The point defect Pb(Zn) in zinc aluminate spinel (1 out of 4) was studied in HSE06, where its theoretical largest spacing between adjacent energy levels near the Fermi level equals 3.011 eV and its theoretical energy gap between occupied and unoccupied states equals 3.011 eV.

Sr2Pd3Au3Ga2 (C2/m, No. 12) was studied in r2SCAN, where its theoretical E_gap equals 0.0 eV.

The point defect B(i)^× in perovskite LiNiH3 (calculated in a cell of 40 atoms) was studied in HSE06, where its electronic density of states near the Fermi level (within about 0.4 eV) equals 0.114 states/eV per atom.

The (100) surface plane of Sc4CS3 (I4/mmm, No. 139) (thickness t = 5.0 Å) was studied in HSE06 (remark: doubtful: it includes the strain energy of another functional's geometry), where its surface formation energy equals 0.6 J m-2.

The (11-20) surface of NaYSSe (R3m) (6.0 Å film) was studied in PBEsol, where its theoretical minimum vertical band gap equals 1.492 eV.

The point defect Zn(Ga) (next to 1 In, 1 S and 2 Se) in a sheet of ordered In0.75Ga0.25Se0.75S0.25 (1 out of 4) was studied in HSE06, where its CBM depth below vacuum equals 5.3 eV.

Ca3Mg6Sb2PAs3 (P31m) was studied in HSE06, where its volume equals 25 A^3/atom.

Within MACE-MPA-0 (machine-learned potential), the point defect S(Sn)^× (next to 2 Se and 4 Te) in ordered SnS0.5Se0.5Te (C2/m, No. 12) (pure-element reservoirs, 36-atom supercell) is found to have an E_f of 1.6 eV.

The (100) surface plane of Ti4Co (I4/m, No. 87) (thickness t = 7.0 Å) was studied in r2SCAN, where its work function equals 3.6 eV.

The (010) surface plane of PbSnS2 (C2/m, No. 12) (thickness t = 8.2 Å) was studied in r2SCAN+SOC (remark: doubtful: it includes the strain energy of another functional's geometry), where its surface formation energy equals 0.1 J m-2.

Within HISS, a (0001)-oriented slab of Ba2NiF6 (slab thickness of about 9 Å, indexed in the ordered cell, Ba atoms nearest the surface replaced with Pb) is found to have a theoretical E_gap of 6.8 eV.

A (11-20) film of InGa4Bi (about 7 Å thick, with Zn for the outermost Ga) was studied in N12, where its theoretical E_gap equals 0.0 eV.

The point defect V(Hf)^× in a sheet of HfSeHBr (pure-element reservoirs, 36-atom supercell) was studied in r2SCAN+SOC, where its E_f equals 7.8 eV.

ordered W2SnTe3.5S0.5Se2 (P1, No. 1) was studied in rev-vdW-DF2, where its electronic density of states near the Fermi level (within about 0.4 eV) equals 0.403 states/eV per atom.

The (001) surface of BaAuGa (P213) (10.4 Å film) was studied in r2SCAN, where its work function equals 2.8 eV.

Fe3B2 (P4/mbm, No. 127) was studied in HSE06, where its electronic density of states near the Fermi level (within about 0.2 eV) equals 0.208 states/eV per atom, its spin polarization near EF equals -28.92 % and its largest on-site spin moment equals 2.948 μ_B.

Within rev-vdW-DF2, the (100) surface plane of ordered Hf0.5Zr0.5NbSi (I4mm, No. 107) (thickness t = 3.8 Å) (remark: doubtful: it includes the strain energy of another functional's geometry) is found to have a surface formation energy of 2.5 J m-2.

The (11-20) surface plane of FeCo3 (R-3m, No. 166) (thickness t = 3.7 Å) was studied in r2SCAN, where its surface formation energy equals 2.6 J m-2.

Within optB88-vdW, the (11-20) surface of HfTiN2 (R-3m) (7.7 Å film) (remark: doubtful: it includes the strain energy of another functional's geometry) is found to have a surface formation energy of 3.1 J m-2.

Within r2SCAN, the point defect V(Ni)^× in Ni4AuIn (F-43m, No. 216) (calculated in a cell of 24 atoms) (remark: doubtful) is found to have a spin polarization near EF of -42.65 % and a cell spin magnetic moment of 7.07 μ_B.

Within r2SCAN, FrSnTe3 (P-1, No. 2) is found to have an electron effective mass m* of 0.74 m_e.

Within r2SCAN+D3(BJ), the (10-10) surface plane of aluminum(III) oxide (Al2O3) (P63/mmc, No. 194) (thickness t = 5.2 Å) is found to have an IP of 6.8 eV.

The point defect V(Se)^× (site 2 of 2) in a sheet of Zr3S2Se4 (calculated in a cell of 27 atoms) was studied in PBEsol, where its work function equals 5.0 eV.

Within r2SCAN, the (010) surface plane of PbCd2SeTe2 (Cm, No. 8) (thickness t = 9.0 Å) is found to have a surface formation energy of 0.2 J m-2.